crystal	symmetry	system	method	remark	result
AlZnZr2 (1 0 0) surface	No. 139	8.6 Å film	TASK	-	mean density of states in a window of roughly ±0.2 eV centred on EF 0.829 states/eV per atom
Co5Ga4Mg	No. 123	-	HSE06	doubtful: it includes the strain energy of another functional's geometry	heat of formation -0.01 eV per atom
Pt7Rh2	No. 162	-	v2-sregTM	-	mean density of states in a window of roughly ±0.2 eV centred on EF 1.881 states/eV per atom
ordered Zr0.5Ti0.5N	No. 164	-	r²SCAN	-	mean density of states in a window of roughly ±0.4 eV centred on EF 0.365 states/eV per atom